{"formula": "zircon (ZrSiO4)", "case": "Nb replacing Zr", "xc": "HSE06 hybrid DFT", "distance between Nb and its nearest neighbor O in the +1 charge state [Å]": 2.05, "off-center distance of the Nb dopant, charge state +1 [Å]": 0.00, "distance between Nb and its nearest neighbor O in the 0 charge state [Å]": 2.14, "off-center distance of the Nb dopant, charge state 0 [Å]": 0.00}
{"formula": "Y3Al5O12 garnet", "case": "Nb replacing Al, on the 16a site with 6 O neighbours at a mean 1.92 Å", "xc": "HSE06 hybrid DFT", "distance between Nb and its nearest neighbor O in the -1 charge state [Å]": 2.17, "off-center distance of the Nb dopant, charge state -1 [Å]": 0.11, "distance between Nb and its nearest neighbor O in the -2 charge state [Å]": 2.13, "off-center distance of the Nb dopant, charge state -2 [Å]": 0.27}